First-principles data

Q: What does mBEEF give for ClIO2Y2 in P4mm, No. 99?
A: The ΔE_f is -3.2 eV/atom.

Q: What does MACE-MPA-0 (machine-learned potential) give for Hf5Ru3 in P4/mmm, No. 123?
A: The ΔE_f is -0.6 eV/atom.

Task: estimate the SCAN result for SeSn2Te in Pmm2, No. 25.
Answer: ΔE_f -0.3 eV/atom

Task: estimate the MACE-MPA-0 (machine-learned potential) result for Ti4PdAg3 in P4/mmm.
Answer: ΔE_f -0.1 eV/atom